First-principles data

When an In atom (bonded to 5 O at 2.06 to 2.30 Å) in a-In-Zn-O (cation ratio In:Zn = 2:1) (defect-free, quenched sample 1) is calculated with r2SCAN with semicore states (remark: such values missed their lab check, which had only other elements; a learned potential made the glass), the quadrupole coupling C_Q of ¹¹⁵In is 184 MHz.
When an In atom (bonded to 6 O at 2.12 to 2.51 Å) in non-crystalline In–Ga–Zn oxide with [In]:[Ga]:[Zn] = 2:1:3 (defect-free, quenched sample 2) is calculated with r2SCAN with semicore states (remark: such values missed their lab check, which had only other elements; a learned potential made the glass), the quadrupole coupling C_Q of ¹¹⁵In is 243 MHz.